Computed values

WCl5/InP(110), clean surface, molecular adsorption, coverage 0.68 nm⁻² | r2SCAN+rVV10 | shortest bond from adsorbate Cl to surface In 2.58 angstrom | shortest bond from adsorbate W to surface P 2.36 angstrom | largest change in tungsten-chlorine bond length on adsorption 0.306 angstrom
SiHCl3 adsorbed on fluorinated bixbyite In2O3(111), with 3.4 bridging F per nm², coverage 0.56 per nm², intact | r2SCAN+rVV10 (remark: at best metastable, as a reacted form is lower in r2SCAN+rVV10) | shortest bond from adsorbate Cl to surface In 2.81 angstrom | shortest bond from adsorbate H to surface In 1.93 angstrom | shortest bond from adsorbate Si to surface O 1.69 angstrom | largest change in silicon-chlorine bond length on adsorption 0.165 angstrom | largest change in silicon-hydrogen bond length on adsorption 0.156 angstrom